Calculated properties

zinc-blende BP (F-43m), Cr on B's site, neutral, 3 unpaired electrons by r2SCAN + T-matrix and Boltzmann transport (remark: this method missed its lab check; leaves out scattering by the defect's spin or reorientation; rough, as its electronic state depends on the k-points) → lattice contribution to the thermal conductivity at 300 K with 1 × 10¹⁷ defects per cm³ 465 W m⁻¹ K⁻¹, κL at 300 K with 1 × 10¹⁸ defects/cm³ 422 W m⁻¹ K⁻¹, lattice thermal conductivity at 300 K for a defect concentration of 1 × 10¹⁹ cm⁻³ 270 W m⁻¹ K⁻¹, 300 K lattice thermal conductivity at a defect density of 1E20 cm-3 92.8 W m⁻¹ K⁻¹
alpha-Al2O3 (R-3c), P on O's site, neutral, 1 unpaired electron, 1e20 defects/cm³ by PBEsol (partly with r2SCAN force constants) + T-matrix and Boltzmann transport (remark: the same calculation in r2SCAN missed its lab check; leaves out scattering by the defect's spin or reorientation) → lattice thermal conductivity perpendicular to the c axis at 300 K 27.5 W m⁻¹ K⁻¹, phonon thermal conductivity parallel to the c-axis at T = 300 K 27.4 W m⁻¹ K⁻¹
cubic gallium arsenide, substitutional antimony impurity at the gallium site, uncharged by r2SCAN + T-matrix and Boltzmann transport (remark: this method missed its lab check; rough, as its electronic state depends on the k-points) → lattice contribution to the thermal conductivity at 300 K with 1 × 10¹⁷ defects per cm³ 42.2 W m⁻¹ K⁻¹, κL at 300 K with 1 × 10¹⁸ defects/cm³ 39.5 W m⁻¹ K⁻¹, lattice thermal conductivity at 300 K for a defect concentration of 1 × 10¹⁹ cm⁻³ 30.0 W m⁻¹ K⁻¹, 300 K lattice thermal conductivity at a defect density of 1E20 cm-3 15.7 W m⁻¹ K⁻¹, phonon heat conductivity for 1 × 10²¹ defects per cubic centimeter at 300 K 4.97 W m⁻¹ K⁻¹
rhombohedral indium gallium zinc oxide (R3m, No. 160), vacancy on the O sublattice, 1×10^20 uncharged defects per cm³ at O positions with 1 Zn and 3 In in the first shell, ordered lattice, mean over all directions by r2SCAN + T-matrix and Boltzmann transport (remark: this method missed its lab check; the real, disordered material conducts heat much less well; a lower structure may have been missed; this charge state may not be the stable one) → lattice thermal conductivity κL at 300 K for a boundary mean free path of 20 nm 5.00 W m⁻¹ K⁻¹, lattice thermal conductivity κL at 300 K for a boundary mean free path of 100 nm 7.82 W m⁻¹ K⁻¹, lattice thermal conductivity κL at 300 K for a boundary mean free path of 1000 nm 11.8 W m⁻¹ K⁻¹